First-principles data

Compound  Space group  Case  Method  Lowest optical phonon frequency at Γ (imaginary shown as negative) [cm⁻¹]
ordered Ba₀.₅Sr₁.₅MgAs₂  Cm  -0.75% [001] uniaxial strain  PBEsol  68.35
CoPdGe₄  R3̄m  -  PBEsol  59.36
ScGaN2  P2/m  +2.4% biaxial strain in the (100) plane, other dimensions held  PBEsol  -91.21
TaTiAu8  Cmmm  -  r2SCAN  46.79